Formula	Case	Theory	new Sn-Cl bond length in the product [Å]	new Si-H bond length in the product [Å]
Si(100)(2×1) with two Cl atoms per dimer (one on each Si)	etch step (*Si)2(*SiCl)SnCl + HCl(g) → (*Si)2SnCl2 + *SiHCl (HCl breaking the Sn-Si dimer bond; Sn in place of the reacting Si atom), simulation box with 1.18 nm² in-plane area	r²SCAN+rVV10	2.35	1.49